{"compound": "SrAuF6", "space_group": "P-1", "method": "r²SCAN", "zz component of the Au electric-field-gradient tensor in its principal axis system [×10²¹ V/m²]": -22.3, "η of the EFG at Au": 0.19}
{"compound": "tetragonal NbFe4Al3", "space_group": "No. 123", "method": "r²SCAN + spin-orbit coupling", "MAE density [MJ/m³]": -0.089, "E_MAE [meV per magnetic atom]": -0.014}
{"compound": "orthorhombic BaRu2O6", "space_group": "No. 55", "method": "r²SCAN + spin-orbit coupling", "Ru orbital magnetic moment (spin quantization axis along b) [μB]": -0.022, "mL(Ru) with spins along the c direction [μB]": -0.014}
{"compound": "tetragonal ScTa4Ru5", "space_group": "No. 123", "method": "r²SCAN", "AU": 0.78}
{"compound": "orthorhombic RbEuSiS4", "space_group": "No. 19", "method": "r²SCAN+rVV10", "elastic stiffness C22 [GPa]": 56.1}
{"compound": "Sr2TiO(PO4)2", "space_group": "Cc", "system": "Ti on Sr's site, site 4a at 0 0.38 0.5, in the growth that favours it most", "method": "r²SCAN with HSE06 band edges", "remark": "further charges may be stable", "defect formation energy E^f for a mid-gap Fermi level [eV]": 0.05}
{"compound": "NbN/CdZnTe2(001) Schottky contact", "method": "r²SCAN", "interfacial energy [J m⁻²]": 0.99}
{"compound": "WFeAl", "space_group": "I4mm", "method": "r²SCAN + spin-orbit coupling", "MAE density [MJ/m³]": 0.70, "E_MAE [meV per magnetic atom]": 0.18}